Calculated properties

* PmMgZn4 [F-43m]: r2SCAN meta-GGA formation energy -0.25 eV per atom